DFT results

With r2SCAN+rVV10, we obtain for the reaction O-[C3H9Si]* + WF6 → O-WF5* + [C3H9Si]F at a full inhibitor layer of (dimethylamino)trimethylsilane (bound by SiMe3(NMe2) + H* → SiC3H9* + C2H7N; 2.8 per nm²), less one molecule per cell, on amorphous SiO₂ surface bearing 4.1 OH groups per nm² (lateral cell area: 1.45 nm²) (remark: not checked against measurements; one patch of a glass that a learned potential made; the slab has a lower form) an apparent barrier (transition state vs. separated reactants) of 1.32 eV, a reaction barrier from the adsorbed state of 1.72 eV, a ΔE_rxn (separated reactants → adsorbed products) of -0.71 eV and a ΔE_r for non-interacting reactants going to non-interacting products of -0.16 eV.

With optB88-vdW//r2SCAN+rVV10, we obtain for the reaction O-H* + Ru(tmm)(CO)3 → O-Ru(CO)3(tmm·H)* (Ru(tmm)(CO)3 = tricarbonyl(trimethylenemethane)ruthenium) at a full inhibitor layer of acetylacetone (enol) (bound by Hacac + OH* → C5H7O2* + H2O; 3.3 per nm²) on amorphous HfO₂ surface bearing 6.7 OH groups per nm² (lateral cell area: 1.19 nm²) (remark: not checked against measurements; a higher saddle may lie on the way; a surface atom is drawn up, over an unknown barrier; an unconfirmed saddle; one patch of a glass that a learned potential made) an apparent barrier (transition state vs. separated reactants) of 2.05 eV, a reaction barrier from the adsorbed state of 2.77 eV and a TS energy on the inhibited surface relative to that on the uninhibited surface, each at its best site of 1.79 eV.